Simulation summary

1. La4Mg in I4/mmm, No. 139: DFT (r2SCAN) heat of formation -0.1 eV/atom
2. perovskite ErVO3: r2SCAN+U heat of formation -3.3 eV/atom
3. Ho2NiSi3 in Fmmm, No. 69: DFT (r2SCAN) heat of formation -0.9 eV/atom
4. BaCa7Nb16O32 in Cm: r2SCANh heat of formation -2.9 eV/atom
5. Th3IrTe2 in C2/m, No. 12: r2SCAN+rVV10 heat of formation -1.3 eV/atom
6. Hf2NiAl3 in R-3m, No. 166: DFT (r2SCAN) heat of formation -0.6 eV/atom
7. Nb5In2 in I4/mmm, No. 139: DFT (r2SCAN) heat of formation -0.1 eV/atom
8. DyAgSi in P-62m: DFT (r2SCAN) heat of formation -0.6 eV/atom
9. YPt5As in P4/mmm, No. 123: DFT (r2SCAN) heat of formation -0.8 eV/atom
10. In31SbO48 in R3, no spin: r2SCANh heat of formation -1.8 eV/atom
11. Li2Sr2Zn15 in R-3m, No. 166: DFT (r2SCAN) heat of formation -0.2 eV/atom
12. Sn3Te2Se in P-3m1, No. 164: DFT (PBEsol) heat of formation -0.3 eV/atom
13. Ga3VO6 in Ia-3, No. 206: r2SCAN+U heat of formation -2.2 eV/atom
14. Sc4RuCu3 in Im-3m, No. 229: DFT (r2SCAN) heat of formation -0.4 eV/atom
15. ZnNiGeO4 in Pnma, No. 62: hybrid DFT (HSE06) heat of formation -1.6 eV/atom
16. TaWSi in Pnma, No. 62: DFT (r2SCAN) heat of formation -0.4 eV/atom
17. Sc5O2 in C2/m: DFT (LDA) heat of formation -1.9 eV/atom
18. Ni5Ir6 in P-1: DFT (r2SCAN) heat of formation 0.0 eV/atom
19. AgCu3Al4Se8 in P1: r2SCAN+rVV10 heat of formation -0.7 eV/atom
20. MgPd2Si in Cmcm: DFT (r2SCAN) heat of formation -0.7 eV/atom
21. ordered In1.5Al0.5O3 in R-3, No. 148: hybrid DFT (HSE06) heat of formation -2.0 eV/atom
22. LiCaAlN2 in P21/c, No. 14: DFT (r2SCAN) heat of formation -1.2 eV/atom
23. HfZr3Si2 in Fmm2: r2SCAN+rVV10 heat of formation -0.8 eV/atom
24. Hg4CdTeSe4 in R3m, No. 160: r2SCAN+rVV10 heat of formation -0.3 eV/atom
25. Ca6GeO8 in Fm-3m, No. 225: DFT (r2SCAN) heat of formation -3.0 eV/atom
26. Ca3Ti2O7 in Cmc21: DFT (PBEsol) heat of formation -3.2 eV/atom [lab value: formation enthalpy = -3950.5 kJ/mol (298 K)]
27. Mg3NF3 in Pm-3m, No. 221: hybrid DFT (HSE06) heat of formation -2.7 eV/atom
28. Sn15VTe16 in Im-3m, No. 229: r2SCAN+rVV10 heat of formation -0.3 eV/atom
29. Mg7NbBe8Si16P32 in I-4, No. 82: DFT (r2SCAN) heat of formation -0.4 eV/atom
30. Bi2Au4O5 in Pnna, No. 52: hybrid DFT (HSE06) heat of formation -0.4 eV/atom
31. Sr2Bi2O2Te3 in C2/m: DFT (r2SCAN) heat of formation -1.5 eV/atom
32. NiMnP2O7 in C2, No. 5: r2SCAN+U heat of formation -2.3 eV/atom